Computed values

r2SCAN molecular dynamics gives a knocked-on carbon atom in hexagonal silicon carbide (P63mc, No. 186) (4H polytype, on one of the polytype's inequivalent sites, bonded to 4 Si, 192-atom cell at 0 K, kicked about 3° off [11-20], 36° from pointing at a bonded neighbour, on a line that passes 0.2 Å from the C atom 3.1 Å ahead, one trajectory after a recoil of 20.6 eV) a PKA displacement magnitude Δr(t = 23.69 fs) of 2.36 angstrom, a PKA displacement magnitude Δr(t = 37.62 fs) of 2.73 angstrom, a PKA displacement magnitude Δr(t = 53.63 fs) of 2.92 angstrom, a PKA displacement magnitude Δr(t = 82.13 fs) of 2.60 angstrom, a PKA displacement magnitude Δr(t = 122.87 fs) of 2.23 angstrom and a PKA displacement magnitude Δr(t = 180.45 fs) of 2.49 angstrom. r2SCAN molecular dynamics predicts that a knocked-on nitrogen atom in hexagonal aluminum nitride (P63mc, No. 186) (wurtzite, PKA bonded to 4 Al, 192-atom supercell at 0 K, recoil direction [-0.79 -0.21 1 -0.34], 40° from the direction to a bonded neighbor, impact parameter 1.2 Å with the Al atom 1.5 Å ahead, single trajectory at a PKA energy of 29.7 eV) has a PKA displacement magnitude Δr(t = 2.78 fs) of 0.55 angstrom, a PKA displacement magnitude Δr(t = 3.91 fs) of 0.76 angstrom, a PKA displacement magnitude Δr(t = 5.09 fs) of 0.96 angstrom, a PKA displacement magnitude Δr(t = 7.7 fs) of 1.34 angstrom, a PKA displacement magnitude Δr(t = 11.41 fs) of 1.83 angstrom and a PKA displacement magnitude Δr(t = 17.85 fs) of 2.55 angstrom. r2SCAN molecular dynamics gives a knocked-on nitrogen atom in silicon nitride (β-Si3N4 structure, PKA off the threefold axes with 3 Si neighbors, 182-atom supercell, 0 K, recoil away from one neighbor at ~3° to that bond axis, 54° from the direction to a bonded neighbor, 93° from the c axis, impact parameter 0.2 Å with the N atom 4.2 Å ahead, single trajectory, PKA energy 20.6 eV) a PKA displacement magnitude Δr(t = 2.72 fs) of 0.45 angstrom, a PKA displacement magnitude Δr(t = 3.44 fs) of 0.56 angstrom, a PKA displacement magnitude Δr(t = 5.79 fs) of 0.89 angstrom, a PKA displacement magnitude Δr(t = 8.5 fs) of 1.22 angstrom, a PKA displacement magnitude Δr(t = 11.61 fs) of 1.54 angstrom and a PKA displacement magnitude Δr(t = 17.96 fs) of 2.09 angstrom. r2SCAN molecular dynamics predicts that a knocked-on silicon atom in cubic silicon (Fd-3m, No. 227) (PKA bonded to 4 Si, 144-atom supercell, T = 0 K, recoil about 3° off [211] and 22° from the direction to a bonded neighbor, impact parameter 0.9 Å with the Si atom 2.2 Å ahead, single trajectory at a PKA energy of 15.7 eV) has a PKA displacement magnitude Δr(t = 37.19 fs) of 1.80 angstrom, a PKA displacement magnitude Δr(t = 55.62 fs) of 2.22 angstrom and a PKA displacement magnitude Δr(t = 83.08 fs) of 2.68 angstrom. r2SCAN molecular dynamics gives a recoiling Hf atom in HfO2 (monoclinic baddeleyite structure, axes a < b < c, β = 99°, bonded to 7 O, 192-atom cell at 0 K, kicked along [1 0.27 -0.19], 39° from pointing at a bonded neighbour, on a line that passes 0.9 Å from the O atom 4.3 Å ahead, one trajectory after a recoil of 11.9 eV) (remark: may be off, as a trajectory didn't conserve energy well) a PKA displacement magnitude Δr(t = 93.45 fs) of 1.62 angstrom, a PKA displacement magnitude Δr(t = 138.45 fs) of 1.72 angstrom, a PKA displacement magnitude Δr(t = 205.95 fs) of 1.49 angstrom, a PKA displacement magnitude Δr(t = 310.94 fs) of 1.27 angstrom, a PKA displacement magnitude Δr(t = 464.69 fs) of 1.38 angstrom and a PKA displacement magnitude Δr(t = 693.43 fs) of 1.28 angstrom. r2SCAN molecular dynamics gives a recoiling Al atom in Al2O3 (corundum structure, bonded to 6 O, 190-atom cell at 0 K, kicked along [0.05 0.95 -1 -0.04], 38° from pointing at a bonded neighbour, on a line that passes 0.8 Å from the O atom 4.3 Å ahead, one trajectory after a recoil of 17.2 eV) a PKA displacement magnitude Δr(t = 36.51 fs) of 2.06 angstrom, a PKA displacement magnitude Δr(t = 56.94 fs) of 2.39 angstrom, a PKA displacement magnitude Δr(t = 83.19 fs) of 2.72 angstrom, a PKA displacement magnitude Δr(t = 120.68 fs) of 2.78 angstrom and a PKA displacement magnitude Δr(t = 180.68 fs) of 2.55 angstrom.